DFT results

* adsorbate-free buckled-dimer Si(100)-p(2×2) surface, one impact of a neutral 5 eV H atom, incident along the normal, on a line that passes 1.79 Å from Si at the top and 0.84 Å from Si 1.4 Å below the top, slab at 0 K: r²SCAN molecular dynamics (remark: not checked against measurements; the total energy wasn't well conserved; the slab is thin for this impact; one trajectory, not a mean) kinetic energy of the transmitted H 2.36 eV, share of its energy that the transmitted H keeps 47.3 %